Calculated properties

## (101)-oriented MoCo3Al2 surface (P4/mmm), 7.9 Å thick
PBEsol results
D(E) averaged from about 0.2 eV below to about 0.2 eV above E_F: 0.831 states/eV per atom

## Ni5O8 (R-3m), neutral point defect O_i, supercell size: 26 atoms
r2SCAN results
displacement d_max of the most displaced host atom: 0.189 Å

## (110)-oriented FePt2Zn surface (P4/mmm), 7.8 Å thick
PBEsol results
surface energy: 2.2 J/m2

## Cu2ZnBr4 (I-42m), (101) surface, 14.9 Å film
PBEsol results
surface energy: 0.1 J/m2